First-principles data

| Formula | Case | Theory | Remark | d(Ru–O) at the transition state for the bond being cleaved [Å] | O-H separation at the saddle point for the nascent bond [Å] | TS imaginary mode frequency with a frozen slab (absolute value) [1/cm] | q_ads(TS), net Bader charge [e] | ZPE difference between transition state and initial state [eV] |
|---|---|---|---|---|---|---|---|---|
| reaction Ru(acac)3* + H* → Ru(acac)2* + Hacac* on Ru(0001) precovered with 7.5 H per nm² | 1.59 nm² cell, Hacac: acetylacetone (enol), acac: acetylacetonate | rev-vdW-DF2 | the barrier may be too low, as DFT didn't follow the whole path; DFT didn't follow the whole path | 2.13 | 1.36 | 1360 | -1.24 | -0.08 |